{"compound": "silicon-terminated MnP-type IrSi(100) with an atomically flat, uncontaminated surface", "system": "surface termination: first layer 1.00 Å above second layer ((Ir)), primitive in-plane cell", "method": "r²SCAN", "remark": "not checked against measurements", "fraction of electron reflection that is interband": 0.17}
{"compound": "tetragonal ZrO2:Ba,Nb (P42/nmc, 3.12% Ba and 6.25% Nb relative to all cations)", "system": "unstressed, disorder represented by a single Zr29Nb2BaO64 quasirandom cell", "method": "r²SCAN", "remark": "not checked against measurements; the tetragonal cell is distorted, and is tetragonal only on average", "pseudocubic short-axis length [Å]": 5.113, "intermediate pseudocubic lattice constant [Å]": 5.125, "pseudocubic long-axis length [Å]": 5.267}
{"compound": "Br⁻ production by DEA to gas-phase PdBr2 with PdBr as the neutral fragment", "method": "r2SCAN-D4//ωB97X-D3(BJ)", "remark": "not checked against measurements", "thermodynamic threshold energy at 0 K [eV]": -1.14}
{"compound": "gas-phase dissociative electron attachment e⁻ + CHCl=CHCl → CHClCH⁻ (as loosely held pieces) + Cl", "system": "parent molecule: (Z)-1,2-dichloroethylene", "method": "PBE0-D3(BJ)//ωB97X-D3(BJ)", "remark": "not checked against measurements", "thermodynamic threshold energy at 0 K [eV]": 1.15}
{"compound": "the gas-phase reaction InCl2(O2CH) → InCl2 + O2CH", "method": "r2SCAN-D4//PBE0-D3(BJ)", "remark": "not checked against measurements", "reaction enthalpy for bond cleavage at 298 K [kJ/mol]": 354.1}
{"compound": "reaction MoCl4(NH2)(g) → MoCl3(NH2)(g) + Cl(g)", "method": "r2SCAN-D4//ωB97X-D3(BJ)", "remark": "not checked against measurements", "bond dissociation energy at 0 K [eV]": 2.74}
{"compound": "gaseous InMe(iBu)", "system": "name: isobutyl(methyl)indium", "method": "r2SCAN-D4//ωB97X-D3(BJ)", "remark": "not checked against measurements", "vertical IE [eV]": 6.54, "adiabatic ionization potential [eV]": 5.59, "EA (vertical) [eV]": 0.67, "adiabatic EA [eV]": 1.26, "vertical electron detachment energy of the anion [eV]": 1.44}
{"compound": "single W adatom on Ru(0001) with Mn in a quarter of its top layer", "method": "transition-state theory on r2SCAN+rVV10 with PBEsol's prefactor", "remark": "not checked against measurements; the added element's arrangement is assumed", "hopping rate per path in the easiest direction at 25 °C [s⁻¹]": 1.7e-12, "hopping rate per path in the easiest direction at 100 °C [s⁻¹]": 1.2e-07, "hopping rate per path in the easiest direction at 250 °C [s⁻¹]": 0.044, "hopping rate per path in the easiest direction at 400 °C [s⁻¹]": 52}
{"compound": "the aqueous oxidation of the Si-Si bond of SiHF-Si on an edge of a ten-atom cage cut from silicon and capped with H, as on a (100) face (a cluster model of silicon) by H2O2", "system": "3 further explicit waters, etchant at 1 mol/L, multistep oxidation", "method": "ωB97M-V/SMD//B3LYP-D4", "remark": "this method missed its lab check; the change with temperature is unreliable", "Gibbs free energy barrier at 80 °C (largest rise from the reactants or any preceding minimum) [kJ/mol]": 99.5, "log10 k (Eyring, per bond, k in s⁻¹, 80 °C, 1 M etchant)": -1.8}
{"compound": "non-polar orthorhombic (Pbcn) HfO2 with Ce on 6.25% of the cation sites, with the dopants filling adjacent cation planes in turn, normal to the polar phase's b axis", "system": "Hf30Ce2O64 supercell, zero stress", "method": "GGA-PBEsol", "pseudocubic short-axis length [Å]": 4.944, "intermediate pseudocubic lattice constant [Å]": 5.215, "pseudocubic long-axis length [Å]": 5.706}
{"compound": "hydroxylated monoclinic HfO2 (-111) facet with 2.3 terminal OH and 2.3 μ-OH groups per nm²", "system": "surface Hf atom (bonded to 6 O, and to Cl of the adsorbate; 1.6 Å below the adsorbate-free surface's top heavy atom; one of 2 alike) beside the adsorbed product of the step O-H* + SiCl4 → O-SiCl3* + HCl, at a coverage of 0.76/nm²", "method": "r2SCAN on r2SCAN+rVV10 geometries", "remark": "the product may have lower forms", "Bader effective charge of hafnium in the ground state [e]": 2.64, "Bader charge of Hf with the core hole (hole charge included) [e]": 2.77}
{"compound": "gaseous Fe(CO)3(PH3)", "system": "name: tricarbonyl(phosphine)iron", "method": "ωB97M-V//ωB97X-D3(BJ)", "remark": "not checked against measurements; the double hybrid and the other functionals disagree; a ground state's spin is unsure", "adiabatic EA [eV]": 1.32}
{"compound": "interstitial O in amorphous In-Ga oxide (In:Ga = 1:5)", "system": "at a site where it rests at charge 0 as a peroxide ion, with O bonded to Ga at 1.91 Å, Ga at 2.04 Å, and O bonded to Ga at 2.08 Å, Ga at 2.21 Å, Fermi level at the conduction band minimum, against ½O2", "method": "HISS", "remark": "a learned potential made the glass; not checked against measurements, and a related check on crystals missed; one site in one model; includes a lasting rearrangement of the glass", "ΔEf (charge 0) [eV]": 0.70, "ΔEf (charge -2) [eV]": -2.56}
{"compound": "Au2YSi2", "space_group": "I4/mmm, #139", "system": "orientation-averaged, single crystal, diffuse surface scattering (p = 0)", "method": "RPBE + a Boltzmann size-effect model", "remark": "not checked against measurements; its bulk resistivity comes from a calculation that missed its lab check", "film resistivity ρ at t = 5 nm, T = 295 K [uOhm cm]": 35.5, "film resistivity ρ at t = 10 nm, T = 295 K [uOhm cm]": 27.4, "film resistivity ρ at t = 20 nm, T = 295 K [uOhm cm]": 23.1, "film resistivity ρ at t = 50 nm, T = 295 K [uOhm cm]": 20.5}
{"compound": "gas-phase dissociation BMe2(PH3) → BMe(PH3) + CH3", "method": "PBE0-D3(BJ)//ωB97X-D3(BJ)", "remark": "not checked against measurements; a ground state's spin is unsure", "bond dissociation energy at 0 K [eV]": 3.84}
{"compound": "reaction Ir(CH2CHCHCH2)(Cp)* + O* → Ir(cyclo[CCHCHCHCH])(CH2CHCHCH2)* + OH* on Ir(211)", "method": "RPBE//rev-vdW-DF2", "remark": "this method puts whole depositions too far uphill", "reaction energy with each species adsorbed separately [eV]": -1.73}
{"compound": "the reaction CHOH* → HCO* + H* on Al-terminated Al3Ta(110)", "method": "harmonic transition-state theory on rev-vdW-DF2", "remark": "this method missed its lab check on barriers", "log10 of the forward rate constant in s⁻¹ at 200 °C": 5.0, "log10 of the forward rate constant in s⁻¹ at 300 °C": 6.5, "log10 of the forward rate constant in s⁻¹ at 400 °C": 7.5}
{"compound": "amorphous SiO2 with 4.1 OH per nm²", "system": "C atom (in C2H8NOSi; bonded to 3 H and N; one of 2 alike) of the adsorbed product of the step O-SiH(NMe2)2* + H2O → O-SiH(NMe2)(OH)* + HNMe2 (earlier: SiH(NMe2)3 binds at O-H and loses NMe2 as HNMe2), coverage 0.69 per nm²", "method": "HSE06 ΔSCF on r2SCAN+rVV10 geometries", "remark": "its lab check passed, but had no case like this; one small patch, and a learned potential made the glass; the surface is metastable, as it has a lower form; the product may have lower forms", "C 1s BE (vs. E_vac of the adsorbate-free surface, one-point calibration to experiment) [eV]": 291.35}
{"compound": "ligand-exchange reaction [Ag(H2O)5]⁺ + NH3 → [Ag(NH3)(H2O)3]⁺ + 2 H2O in aqueous solution", "method": "ωB97M-V/SMD//B3LYP-D4 with no outer waters", "remark": "this method missed its lab check; the method's mean absolute error on like measurements is 8.1 log units; a structure keeps a stray imaginary mode", "base-10 logarithm of the binding constant K at 25 °C": 6.9, "standard-state reaction Gibbs free energy (25 °C) [kJ/mol]": -39.6}
{"compound": "B3 AlAs", "system": "point defect B_i, 1×10²⁰ cm⁻³ of defects in the +1 charge state, neglecting phonon-carrier scattering", "method": "PBEsol (partly with r2SCAN force constants) + T-matrix and Boltzmann transport", "remark": "the same calculation in r2SCAN missed its lab check on dopants that give free carriers; the defect's scattering is probably a little low; from a small supercell, whose images affect the defect strongly; rough, as a distortion around the defect is nearly unstable; rough, as it relaxed to another structure than r2SCAN's; that move may be an artifact of one k-point", "average rate of phonon scattering by defects at 0.5 THz from bond-stiffness changes alone [ns⁻¹]": 0.052, "average rate of phonon scattering by defects at 1 THz from bond-stiffness changes alone [ns⁻¹]": 18, "average rate of phonon scattering by defects at 1.5 THz from bond-stiffness changes alone [ns⁻¹]": 7.5, "average rate of phonon scattering by defects at 2 THz from bond-stiffness changes alone [ns⁻¹]": 17, "average rate of phonon scattering by defects at 3 THz from bond-stiffness changes alone [ns⁻¹]": 89, "average rate of phonon scattering by defects at 4 THz from bond-stiffness changes alone [ns⁻¹]": 78}
{"compound": "amorphous InGaZnO4", "system": "O atom (bonded to 2 In and 1 Ga; 3.38 Å from the defect) at an O vacancy (charge 0; the missing O was bonded to 1 In, 1 Ga and 1 Zn; nearest metals In at 1.6 Å, Ga at 1.7 Å, Zn at 2.2 Å, Zn at 3.0 Å and Ga at 3.6 Å)", "method": "HSE06 on r2SCAN geometries", "remark": "such values missed their lab check; a learned potential made the glass", "nuclear quadrupole coupling constant C_Q of ¹⁷O [MHz]": 6.28}
{"compound": "gaseous Al(acac)3", "system": "name: tris(acetylacetonato)aluminium", "method": "B2GP-PLYP-D3(BJ)//ωB97X-D3(BJ)", "remark": "not checked against measurements", "vertical IE [eV]": 8.21, "adiabatic ionization potential [eV]": 7.62, "adiabatic EA [eV]": -0.06, "vertical electron detachment energy of the anion [eV]": 0.34}
{"compound": "neutral B atom interacting with a neutral S atom in vacuum", "system": "lowest-energy state found, zero impact parameter, as a function of c.m. collision energy", "method": "scalar-relativistic Hartree-Fock", "remark": "not checked against measurements", "apsis of the collision at 1000 eV [Å]": 0.2838, "apsis of the collision at 3000 eV [Å]": 0.1563}
{"compound": "gaseous BiBr2", "system": "name: bismuth dibromide", "method": "r2SCAN-D4//ωB97X-D3(BJ)", "remark": "not checked against measurements", "vertical IE [eV]": 8.07, "adiabatic ionization potential [eV]": 8.08, "EA (vertical) [eV]": 1.91, "adiabatic EA [eV]": 2.50, "vertical electron detachment energy of the anion [eV]": 3.36}